Simulation summary

[r2SCAN on r2SCAN+rVV10 geometries] amorphous HfO2 with 6.7 F per nm², surface Hf atom (bonded to 3 O and 4 F, and to Cl of the adsorbate; 2.7 Å below the adsorbate-free surface's top heavy atom) beside intact adsorbed HCl, coverage 0.84 per nm² (remark: one small patch, and a learned potential made the glass; the surface is metastable, as it has a lower form; at best metastable, as a reacted form is lower): Bader charge on Hf in the ground state = 2.69 e, Bader charge of Hf with the core hole (hole charge included) = 2.85 e